Simulation summary

| crystal | space group | case | functional | remark | electron affinity χ [eV] | experiment |
|---|---|---|---|---|---|---|
| Sb1 Sc1 Se2 Te1 | R3m | 2D sheet, 1 layer thick | optB88-vdW | doubtful | 5.18 | - |
| rutile TiO₂ | P4₂/mnm | (100) facet, 11.6 Å thin film | DFT-PBE | - | 5.58 | TiO2 (rutile, P42/mnm): electron affinity = 4 eV (single crystal, derived from Au barrier height, assuming effective mass 9 m0, Au Schottky barrier) |
| S2 W1 | - | vanadium substituting for tungsten in a sheet, 8.33% V doping | DFT-HSE06 | doubtful: the k-mesh, or the interpolation on it, may be too coarse | 5.72 | - |
| monoclinic HfO₂ | P2₁/c | (001) facet, 5.2 Å thin film | DFT-PBE | - | 2.78 | HfO2 (phase not stated): electron affinity = 2.7 eV |
| ordered InSe₀.₇₅S₀.₂₅ | Cm | 2D sheet, layer count 2 | PBE+D3(BJ) | doubtful | 4.56 | - |
| Ba2 O1 S1 | R3̄m | (112̄0) facet, 4.1 Å thin film | DFT-PBEsol | - | 1.50 | - |
| gamma-GaSe | - | 2D sheet, 1 layer thick | PBE+D3(BJ) | - | 3.80 | GaSe (phase not stated): electron affinity = 3.35 eV |
| Mg1 N2 Zr1 | R3̄m | (112̄0) facet, 9.7 Å thin film | r2SCAN+rVV10 | - | 2.39 | - |
| zinc-blende SnC | F4̄3m | (110) facet, 5.3 Å layer with hydrogen surface passivation | DFT-PBEsol | - | 2.45 | - |
| Li1 Nb1 S3 | R3̄ | (112̄0) facet, 6.1 Å thin film | HSE06@PBE | - | 4.91 | - |
| MgCd2C3N6 | C2/m | (010) surface, 10.3 Å film | HSE06@PBE | - | 2.36 | - |
| Ge2 Pb1 Si1 | R3m | (112̄0) facet, 4.2 Å thin film | DFT-PBE | - | 4.24 | - |